DFT results

Crystal, System, Functional, Remark, Chemisorption or physisorption energy (negative if bound) [eV], Shift in adsorption energy vs. the clean surface (positive if weaker) [eV]
CO adsorbed on the Mo(110) surface precovered with 8.9 × 10^14 Cl atoms/cm², cell cross-section 1.12 nm^2, r2SCAN+rVV10//rev-vdW-DF2, the same calculation in rev-vdW-DF2 missed its lab check on clean surfaces, -1.27, 0.90